First-principles data

PBEsol gives the ThNiIn (10-10) surface (P-62m) (d_slab = 18.8 Å) a surface energy of 1.6 J m-2.
LDA gives ordered AlSb0.25As0.75 (P-43m) a heat of formation of -0.4 eV/atom.
r2SCAN predicts that a Ga atom occupying a Sn lattice site (next to 4 C) in ordered Sn1.5Ge0.5C (P6_3mc) (x_Ga = 5.56%) has a cell length a of 3.754 Å, a lattice parameter c of 19.16 Å, a mean dopant–neighbour distance over the 4 closest atoms of 2.154 Å and a change in average atomic volume of -1.777 %.
MACE-MPA-0 (machine-learned potential) gives a neutral Si vacancy (site 1 of 2) in YSi2TaO8 (I-4m2) (36-atom cell, from the pure elements) a formation enthalpy of 11.3 eV.
RPBE predicts that Cd2TeS (P-4m2) has a V/N of 32 Å^3/atom.
WC gives the ordered Hf0.5Zr0.5N (110) surface (P4/mmm) (d_slab = 11.4 Å) a computed bandgap of 0.0 eV.
r2SCAN gives the ordered In0.75Ga0.25N (010) surface (Cm) (d_slab = 8.7 Å) an ionization potential (IP) of 5.6 eV.
PBEsol gives the (100) surface of CoNiGeSi (P21) (13.5 Å film) an electron work function of 4.8 eV.
GFN1-xTB (tight binding) predicts that a 2D sheet of NbWS3Se has a DOS within ~0.4 eV of E_F of 0.556 states/eV per atom.
r2SCAN predicts that Si5C (P3m1) has a DOS within ~0.2 eV of E_F of 0.062 states/eV per atom.
PBE predicts that a Fe atom occupying an Al lattice site (next to 9 Al and 4 Rh) in RhCuAl6 (P4/mmm) (1 in every 24 substituted) (remark: doubtful) has a DOS within ~0.4 eV of E_F of 0.445 states/eV per atom.
PBEsol predicts that Bi2FeRuO6 (R3) has a net magnetic moment μ of 0.4 μ_B/atom.